Calculated properties

- monoclinic AlGaInScAs₄ (space group Pm): r2SCAN hole conductivity effective mass (directional harmonic mean) 0.183 m0
- orthorhombic CdCu₂SiSe₂Te₂ (space group Fmm2): rev-vdW-DF2 (remark: doubtful: the gap is so narrow that the bands may be inverted) hole conductivity effective mass (directional harmonic mean) 0.141 m0
- triclinic C₄H₁₂F₄O₂S₂Pb₂ (space group P1̄), at 4.5 GPa: r²SCAN+rVV10+SOC hole conductivity effective mass (directional harmonic mean) 3.140 m0
- Sn3O4 (space group P21/c), +1.5% uniaxial strain along [001], other dimensions held: AK13 hole conductivity effective mass (directional harmonic mean) 2.766 m0
- orthorhombic SnAu₂SrSe₄ (space group I222): r2SCAN hole conductivity effective mass (directional harmonic mean) 0.701 m0
- wurtzite GaP (space group P63mc): EV93 hole conductivity effective mass (directional harmonic mean) 0.313 m0 [expt.: GaP (cubic, F-43m): hole mass 0.6 m_e]
- orthorhombic AlCdNO (space group Pmc2₁): TASK hole conductivity effective mass (directional harmonic mean) 1.090 m0
- 3R-CuLaO₂, +1.5% biaxial strain in the (11-20) plane: HSE06 (remark: doubtful) hole conductivity effective mass (directional harmonic mean) 2.776 m0
- monoclinic C₄H₄I₂HgN₂ (space group C2/c): r²SCAN+D3(BJ) hole conductivity effective mass (directional harmonic mean) 0.875 m0
- TaIrCuIn (space group F-43m): optPBE-vdW (remark: doubtful: the gap is so narrow that the bands may be inverted) hole conductivity effective mass (directional harmonic mean) 0.754 m0
- tetragonal CsHBr₂ (space group I4/mcm), +1.5% shear strain between [110] and [001]: r2SCAN (remark: doubtful) hole conductivity effective mass (directional harmonic mean) 1.298 m0
- C10H10F6IN2P (space group C2/m): HSE06+D3 (remark: doubtful) hole conductivity effective mass (directional harmonic mean) 1.787 m0
- GaAl4As2Sb3 (space group I-4m2), -1% biaxial strain in the (001) plane: AK13 hole conductivity effective mass (directional harmonic mean) 0.264 m0
- trigonal BeNa₂GeSb₂ (space group P3m1): LDA (remark: doubtful) hole conductivity effective mass (directional harmonic mean) 0.453 m0
- orthorhombic ordered Ba₁.₅Sr₀.₅GeO₄ (space group Amm2), +4.5% shear strain between [100] and [010]: PBEsol hole conductivity effective mass (directional harmonic mean) 1.751 m0, ΔE vs. the undeformed cell 5.142 meV per atom, shear stress component 2.580 GPa
- Mg6Te5Se (space group C2/m), -3.6% uniaxial strain along [010], other dimensions held: TASK hole conductivity effective mass (directional harmonic mean) 0.382 m0